| Formula | Case | Functional | Remark | net Bader charge of the gallium atom under attack [e] | Bader charge of the leaving oxygen [e] | net Bader charge on the reacting molecule's Br [e] | Bader charge on the transferred H atom [e] |
|---|---|---|---|---|---|---|---|
| amorphous phase of Ga2O3 | reaction Ga-O + HBr → Ga-Br + H-O of one molecule with one Ga-O bond, in the product state for one representative 2.01 Å Ga–O bond, attacked Ga initially coordinated by 6 O, leaving O by 3 Ga at 112° and 136° to that bond | r²SCAN+rVV10 | a learned potential made the glass; other bonds change too; the molecule falls apart with no barrier | 1.89 | -1.29 | -0.51 | 0.63 |